Simulation summary

compound	symmetry	case	functional	result
Sc2Ga2GeO8	C2/m, no. 12	neutral point defect Sc_i, 26-atom supercell	HSE06	calculated largest eigenvalue gap in the neighborhood of the Fermi level 1.704 eV; calculated highest occupied to lowest unoccupied eigenvalue gap 1.055 eV; total magnetic moment per cell 1 μB; maximum local spin moment 0.174 μB
CsRbAuP	Ama2, no. 40	neutral point defect Cs_Rb, 32-atom supercell	HSE06	calculated largest eigenvalue gap in the neighborhood of the Fermi level 1.484 eV; calculated highest occupied to lowest unoccupied eigenvalue gap 1.484 eV
Co3C2Se2O10	C2/m	-	r2SCAN+rVV10	calculated largest eigenvalue gap in the neighborhood of the Fermi level 1.340 eV; calculated highest occupied to lowest unoccupied eigenvalue gap 1.340 eV
Ga4TeSeS2	-	point defect Sb_Se in a sheet, site fraction 1/4	HSE06	calculated largest eigenvalue gap in the neighborhood of the Fermi level 1.413 eV; calculated highest occupied to lowest unoccupied eigenvalue gap 0.771 eV; total magnetic moment per cell 1 μB; maximum local spin moment 0.358 μB
magnesium orthotitanate (Mg2TiO4)	P4122, no. 91	point defect W_Ti, site fraction 1/4	DD-r2SCANH	calculated largest eigenvalue gap in the neighborhood of the Fermi level 3.284 eV; calculated highest occupied to lowest unoccupied eigenvalue gap 2.598 eV; total magnetic moment per cell 2 μB; maximum local spin moment 1.433 μB
HfTi2O6	Cm	-	DD-RSH-CAM	calculated largest eigenvalue gap in the neighborhood of the Fermi level 5.096 eV; calculated highest occupied to lowest unoccupied eigenvalue gap 5.096 eV
Pb3SnSeTe3	Pmm2	neutral Te-on-Se antisite, 32-atom cell	DD-PBE0	calculated largest eigenvalue gap in the neighborhood of the Fermi level 0.424 eV; calculated highest occupied to lowest unoccupied eigenvalue gap 0.424 eV
molybdenum triiodide (MoI3)	Pmmn, no. 59	neutral point defect V_I (site 3 of 4), 32-atom supercell	DD-r2SCANH	calculated largest eigenvalue gap in the neighborhood of the Fermi level 1.597 eV; calculated highest occupied to lowest unoccupied eigenvalue gap 1.597 eV; total magnetic moment per cell 1 μB; maximum local spin moment 2.688 μB